DFT results

Formula; Space group; Case; Functional; Result
SnPbO2; Cmc21; +3% isotropic strain within the (001) plane; rev-vdW-DF2; "energy relative to the unstrained structure 8.615 meV/atom; mean biaxial stress (tension positive) 2.564 GPa"
RuCo2NiSi4; R-3m; ε_[11-20] = -1.2%, uniaxial; MACE-MPA-0 (machine-learned potential); "energy relative to the unstrained structure 0.584 meV/atom; uniaxial stress σ (positive in tension) -1.374 GPa"
NaBiTiSnO6; R3; uniaxially strained by -3% along [11-20], zero transverse strain; PET-OMat-S (machine-learned potential); "energy relative to the unstrained structure 9.114 meV/atom; uniaxial stress σ (positive in tension) -7.780 GPa"
Cd4HgSe5; P3m1; +1.2% biaxial strain in the (0001) plane; Stillinger-Weber (force field); "energy relative to the unstrained structure 2.648 meV/atom; mean biaxial stress (tension positive) 1.254 GPa"
Ag2PdSn; Pm; uniaxially strained by +1.6% along [100], zero transverse strain; MACE-MPA-0 (machine-learned potential); "energy relative to the unstrained structure 1.424 meV/atom; uniaxial stress σ (positive in tension) 1.512 GPa"
ordered Sn1.5Ge0.5C; P63mc; -0.75% isotropic strain within the (0001) plane; PET-OMat-S (machine-learned potential); "energy relative to the unstrained structure 0.664 meV/atom; mean biaxial stress (tension positive) -0.671 GPa"
MgAl2S2Se2; R-3m; -2.4% biaxial strain parallel to (0001), zero out-of-plane strain; MACE-MPA-0+D3(BJ) (machine-learned potential); "energy relative to the unstrained structure 11.21 meV/atom; mean biaxial stress (tension positive) -3.572 GPa"
ordered In0.5Ga0.5N; R3m; +1.5% isotropic strain within the (0001) plane; GFN1-xTB (tight binding); "energy relative to the unstrained structure 3.381 meV/atom; mean biaxial stress (tension positive) 2.321 GPa"